DFT results

At the LAK on r²SCAN geometries level, an In atom (bonded to 5 O; to 6 O without the defect; 2.36 Å from the defect) at an O vacancy holding one H (charge +1; as H on metal; the missing O was bonded to 3 In and 1 Zn; nearest metals In at 2.1 Å, In at 2.3 Å, In at 2.4 Å, Zn at 2.4 Å and Zn at 3.0 Å) in amorphous form of InGaZnO4 (remark: such values missed their lab check, which had only other elements; a learned potential made the glass) shows a ¹¹⁵In NMR quadrupolar coupling parameter C_Q of -135 MHz.

According to HSE06 on r²SCAN geometries, an In atom (bonded to 5 O; to 6 O without the defect; 2.85 Å from the defect) at interstitial H (charge +1; as a hydroxyl; nearest metals Zn at 2.4 Å, Ga at 2.5 Å, In at 2.6 Å, In at 2.9 Å and Ga at 3.0 Å) in amorphous indium gallium zinc oxide with an atomic ratio of In:Ga:Zn = 3:2:1 (remark: such values missed their lab check, which had only other elements; a learned potential made the glass) has a ¹¹⁵In NMR quadrupolar coupling parameter C_Q of 200 MHz.

At the r²SCAN level, an In atom (bonded to 5 O; 2.83 Å from the defect) at interstitial H (charge +1; as a hydroxyl; nearest metals Ga at 2.2 Å, Ga at 2.5 Å, Ga at 2.7 Å, In at 2.8 Å and Ga at 3.3 Å) in amorphous indium gallium zinc oxide with an atomic ratio of In:Ga:Zn = 2:2:1 (remark: such values missed their lab check, which had only other elements; a learned potential made the glass) shows a ¹¹⁵In NMR quadrupolar coupling parameter C_Q of 248 MHz and a η_Q of 0.74.

At the LAK on r²SCAN geometries level, an In atom (with a share of the trapped electrons; neighbours O at 2.14, 2.23 and 2.27 Å; nearest metal In at 2.88 Å; 3.55 Å from the defect) at interstitial H (charge -1; as a hydroxyl; nearest metals Zn at 2.2 Å, In at 2.4 Å, In at 2.6 Å, Ga at 2.7 Å and Zn at 3.2 Å) in amorphous indium gallium zinc oxide with an atomic ratio of In:Ga:Zn = 4:1:1 (remark: such values missed their lab check, which had only other elements; a learned potential made the glass; the structure isn't a minimum in HSE06; metals trap two of the electrons, and in HSE06 such forms are almost never as stable as charge +1; includes a lasting rearrangement of the glass) shows a ¹¹⁵In NMR quadrupolar coupling parameter C_Q of -273 MHz and a η_Q of 0.49.

According to HSE06 on r²SCAN geometries, an In atom (bonded to 6 O at 2.11 to 2.35 Å) in amorphous In-Ga-Zn oxide (In:Ga:Zn = 2:1:2) (defect-free, quenched sample 4) (remark: such values missed their lab check, which had only other elements; a learned potential made the glass; the sign means little, as η is near 1) has a ¹¹⁵In NMR quadrupolar coupling parameter C_Q of 80 MHz.

At the HSE06 on r²SCAN geometries level, an In atom (bonded to 5 O; 3.00 Å from the defect) at an O vacancy (charge 0; the missing O was bonded to 1 In and 3 Zn; nearest metals Zn at 1.5 Å, Zn at 1.7 Å, Zn at 1.7 Å, Zn at 2.7 Å and In at 3.0 Å) in amorphous In-Zn mixed oxide with a molar In-to-Zn ratio of 1:1 (remark: such values missed their lab check, which had only other elements; a learned potential made the glass; it may ionize in a larger cell; includes a lasting rearrangement of the glass) shows a ¹¹⁵In NMR quadrupolar coupling parameter C_Q of 169 MHz.

At the r²SCAN with semicore states level, an In atom (bonded to 6 O at 2.08 to 2.39 Å) in amorphous indium gallium zinc oxide with an atomic ratio of In:Ga:Zn = 10:1:1 (sample 4, generated by quenching, no defect introduced) (remark: such values missed their lab check, which had only other elements; a learned potential made the glass) shows a ¹¹⁵In NMR quadrupolar coupling parameter C_Q of 302 MHz.

At the LAK on r²SCAN geometries level, an In atom (bonded to 5 O; 2.69 Å from the defect) at an O vacancy holding two H (charge +2; as one H on metal and a hydroxyl; the missing O was bonded to 3 Ga; nearest metals Ga at 1.8 Å, Ga at 2.4 Å, Ga at 2.8 Å, Ga at 2.9 Å and Ga at 3.1 Å) in amorphous indium gallium zinc oxide with an atomic ratio of In:Ga:Zn = 1:4:1 (remark: such values missed their lab check, which had only other elements; a learned potential made the glass) shows a ¹¹⁵In NMR quadrupolar coupling parameter C_Q of -235 MHz.

At the LAK on r²SCAN geometries level, an In atom (bonded to 5 O; 3.53 Å from the defect) at interstitial H (charge +1; as a hydroxyl; nearest metals Ga at 2.5 Å, Zn at 2.6 Å, In at 2.7 Å, In at 2.9 Å and In at 3.1 Å) in amorphous indium gallium zinc oxide with an atomic ratio of In:Ga:Zn = 3:1:1 (remark: such values missed their lab check, which had only other elements; a learned potential made the glass) shows a ¹¹⁵In NMR quadrupolar coupling parameter C_Q of -280 MHz.

At the HSE06 on r²SCAN geometries level, an In atom (with a share of the trapped electrons; neighbours O at 2.12, 2.15 and 2.23 Å; nearest metal Ga at 2.67 Å; 1.44 Å from the defect) at an O vacancy (charge 0; the missing O was bonded to 2 In, 1 Ga and 1 Zn; nearest metals In at 1.4 Å, Ga at 1.6 Å, In at 2.5 Å, Zn at 2.6 Å and Ga at 3.7 Å) in amorphous In-Ga-Zn oxide (In:Ga:Zn = 1:3:2) (remark: such values missed their lab check, which had only other elements; a learned potential made the glass; the sign means little, as η is near 1) shows a ¹¹⁵In NMR quadrupolar coupling parameter C_Q of 334 MHz and a η_Q of 0.98.

At the r²SCAN level, an In atom (bonded to 6 O; 3.96 Å from the defect) at interstitial H (charge +1; as a hydroxyl; nearest metals In at 2.6 Å, Zn at 2.6 Å, In at 2.7 Å, In at 3.1 Å and In at 3.2 Å) in amorphous In-Zn mixed oxide with a molar In-to-Zn ratio of 2:1 (remark: such values missed their lab check, which had only other elements; a learned potential made the glass; includes a lasting rearrangement of the glass) shows a ¹¹⁵In NMR quadrupolar coupling parameter C_Q of -240 MHz and a η_Q of 0.85.

At the LAK on r²SCAN geometries level, an In atom (bonded to 5 O; to 6 O without the defect; 3.64 Å from the defect) at interstitial H (charge -1; as H on metal; nearest metals In at 1.8 Å, In at 2.1 Å, Zn at 2.5 Å, Ga at 2.5 Å and Zn at 3.2 Å) in amorphous indium gallium zinc oxide with an atomic ratio of In:Ga:Zn = 4:2:3 (remark: such values missed their lab check, which had only other elements; a learned potential made the glass; usually not the lowest form at this charge) shows a ¹¹⁵In NMR quadrupolar coupling parameter C_Q of 208 MHz.

At the r²SCAN with semicore states level, an In atom (bonded to 5 O at 2.07 to 2.23 Å) (the lower in coupling of 2 such) in amorphous In-Ga-Zn oxide (In:Ga:Zn = 3:1:2) (defect-free, quenched sample 2) (remark: such values missed their lab check, which had only other elements; a learned potential made the glass) shows a ¹¹⁵In NMR quadrupolar coupling parameter C_Q of -266 MHz.

At the LAK on r²SCAN geometries level, an In atom (bonded to 4 O at 2.04 to 2.11 Å) in amorphous indium gallium zinc oxide with an atomic ratio of In:Ga:Zn = 2:1:1 (sample 6, generated by quenching, no defect introduced) (remark: such values missed their lab check, which had only other elements; a learned potential made the glass) shows a ¹¹⁵In NMR quadrupolar coupling parameter C_Q of 109 MHz.

At the r²SCAN level, an In atom (bonded to 6 O; 2.58 Å from the defect) at interstitial H (charge -1; as a hydroxyl; nearest metals In at 2.4 Å, In at 2.6 Å, In at 2.7 Å, In at 2.8 Å and Ga at 3.1 Å) in amorphous In-Ga mixed oxide with a molar In-to-Ga ratio of 2:1 (remark: such values missed their lab check, which had only other elements; a learned potential made the glass; metals trap two of the electrons, and in HSE06 such forms are almost never as stable as charge +1) shows a ¹¹⁵In NMR quadrupolar coupling parameter C_Q of 236 MHz and a η_Q of 0.59.

At the r²SCAN level, an In atom (bonded to 5 O; to 6 O without the defect; 2.52 Å from the defect) at an O vacancy holding one H (charge +1; as H on metal; the missing O was bonded to 3 In and 1 Ga; nearest metals Ga at 1.7 Å, In at 2.2 Å, In at 2.5 Å, Ga at 3.3 Å and In at 3.4 Å) in amorphous In-Ga mixed oxide with a molar In-to-Ga ratio of 3:1 (remark: such values missed their lab check, which had only other elements; a learned potential made the glass) shows a ¹¹⁵In NMR quadrupolar coupling parameter C_Q of 131 MHz and a η_Q of 0.69.